DFT results

[HSE06] triiron aluminide (Fe3Al) (space group I4/mmm, No. 139), (100) surface, 8.0-Å-thick slab: computed E_g = 0.00 eV; vs measured: bulk Fe3Al (Fm-3m): band gap = 0 eV (metallic, no gap)
[LDA] Ba3Mg2 (space group P4/mmm), (101) surface, 12.6 Å film: computed E_g = 0.00 eV
[HSE06+D3] ordered Sb2S0.5Te2.5 (space group C2/m, No. 12), isolated sheet, 1-layer: computed E_g = 0.88 eV
[HSE06] In4PAs3 (space group Pmn21), (100) surface, 4.3 Å film: computed E_g = 2.26 eV
[HSE06] WIr2Al8 (space group Immm, No. 71), (001) surface, 16.5-Å-thick slab: computed E_g = 0.00 eV
[TASK] CaGa2SiN4 (space group I-42m, No. 121), (100) surface, 9.8-Å-thick slab: computed E_g = 1.62 eV
[HISS] Cs2InCrI6 (space group Fm-3m, No. 225), (110) surface, 12.5-Å-thick slab (remark: not the ground state; doubtful: the k-mesh, or the interpolation on it, may be too coarse): computed E_g = 0.72 eV
[LDA] Sr2Sc2Bi2S (space group I4/mmm), (100) surface, 4.9 Å film: computed E_g = 0.00 eV
[LDA] Hf3Zr2Ti2N7 (space group C2/m), (100) surface, 9.8 Å film: computed E_g = 0.00 eV
[r2SCAN+D3(BJ)] GaAlSe3 (space group C2/m, No. 12), isolated sheet, N = 2 layers: computed E_g = 1.94 eV
[r2SCAN] Cu5Ge (space group Cmmm, No. 65), (100) surface, 7.3-Å-thick slab: computed E_g = 0.00 eV
[r2SCAN] Ra2YMoO6 (space group Fm-3m): computed E_g = 0.00 eV
[sX-LDA] In2Al2P3As (space group P3m1, No. 156), (11-20) surface, 6.1-Å-thick slab: computed E_g = 1.50 eV
[LDA] Rb4AuBr2Cl (space group P2/m, No. 10): computed E_g = 3.28 eV
[PBEsol] HgZnSeTe (space group P3m1, No. 156), (11-20) surface, 8.6-Å-thick slab: computed E_g = 1.11 eV
[r2SCAN] MoNi2, (001) thin film, with a thickness of about 11 Å: computed E_g = 0.00 eV
[HSE06] Fe2Sn13 (space group P-1, No. 2), (001) surface, 15.7-Å-thick slab: computed E_g = 0.00 eV
[HSE06] In2ZrCl6 (space group C2/m), (001) surface, 5.7 Å film: computed E_g = 3.42 eV
[optB86b-vdW] Sn4PtS9Se (space group Cm, No. 8), isolated sheet, 1-layer: computed E_g = 1.50 eV
[HSE06] MgLa2VO6 (space group R-3, No. 148), (11-20) surface, 5.5-Å-thick slab: computed E_g = 3.11 eV
[HISS] orthorhombic silicon diarsenide (space group Pbam, No. 55), isolated sheet, N = 3 layers: computed E_g = 2.04 eV
[HSE06] Mg2CdHgSe4 (space group I-4, No. 82): computed E_g = 2.07 eV
[r2SCAN+SOC] Y3GeTe2 (space group P-3m1), (11-20) surface, 8.5 Å film: computed E_g = 0.00 eV
[HSE06] RbHgBr3 (space group C2/m, No. 12), (001) surface, 20.4-Å-thick slab: computed E_g = 3.53 eV